gas-phase reaction Se(OtBu)2 → Se(OH)(OtBu) + Me2C=CH2 / transition-state theory on ωB97M-V//PBE0-D3(BJ) (remark: not checked against measurements) / decadic logarithm of k∞ in s⁻¹ at a temperature of 200 °C: -10.6 / decadic logarithm of k∞ in s⁻¹ at a temperature of 300 °C: -6.3 / decadic logarithm of k∞ in s⁻¹ at a temperature of 400 °C: -3.2
amorphous indium gallium oxide with an atomic In:Ga ratio of 3:1, O atom (neighbours In at 2.12 Å (which has 5 O), In at 2.15 Å (5 O), In at 2.20 Å (5 O), In at 2.27 Å (6 O)), defect-free, quenched sample 4, 1 eV broadening, energy scale calibrated to ZnO's measured peak / LAK with a full core hole on r²SCAN geometries (remark: not checked against measurements; a learned potential made the glass) / O K-edge XAS peak cross-section (1st of 3 peaks): 1.12 Mb / O K-edge XAS peak cross-section (peak 2 of 3): 0.73 Mb / O K-edge XANES intensity at the top of peak 3 of 3 (as a cross section): 0.72 Mb
amorphous Si3N4 with surface densities of 4.3 NH2 and 4.3 NH per nm², reaction [C4H7O2]* + MoO2Cl2 → Cl* + [C4H7O2]MoO2Cl at a full inhibitor layer of butanoic acid (bound by nPrCOOH + NH2* → C4H7O2* + NH3; 4.3 per nm²), 1.16 nm² cell / optB88-vdW//r²SCAN+rVV10 (remark: not checked against measurements; a higher saddle may lie on the way; from a constrained structure, not a true saddle; its edge-sharing tetrahedra may be unusually reactive; one patch of a glass that a learned potential made; other bonds change too; the slab has a lower form; the true top may be higher) / energy of the transition state with respect to the separated reactants: 2.36 eV / activation energy from the adsorbed state: 3.33 eV
single gas-phase pair of neutral I and Ba atoms, lowest electronic state found, the interaction energy over the bare nuclei's repulsion / scalar-relativistic r²SCAN (remark: not checked against measurements) / φ(r = 0.35 Å): 0.0858 / φ(r = 0.4 Å): 0.0681 / φ(r = 0.45 Å): 0.0549 / φ(r = 0.5 Å): 0.0446 / φ(r = 0.6 Å): 0.0294 / φ(r = 0.7 Å): 0.0208